Simulation summary

an O vacancy near the interface of monoclinic HfO2(001) on amorphous SiO2, 1.9 Å into the amorphous SiO2 from interface 2, at a site bonded to 2 Si / HSE (remark: one site in one model; a metastable level; this method missed its lab check) / optical charge-transition level (+1 → 0) above EV of m-HfO₂: 3.06 eV / relaxation energy after the vertical transition from charge +1 to 0: 2.01 eV / total mass-weighted displacement, +1/0: 2.9 amu^½ Å